Calculations on a Hf atom (bonded to 4 N, and to O of the surface) of intact adsorbed Hf(NEt2)4 on hydroxylated m-HfO$_2$($\bar{1}$11) slab with 2.3 singly coordinated and 2.3 bridge-bonded OH groups per nm² of surface (surface concentration Γ = 0.57 nm⁻²) with PBEsol ΔSCF on r²SCAN+rVV10 geometries (remark: not checked against measurements; at best metastable, as a reacted form is lower; less sure for a transition metal in a compound) yield a core-level Hf 4f7/2 binding-energy shift (relative to Hf bonded to 4 N in gaseous Hf(NEt2)4) of -0.19 eV.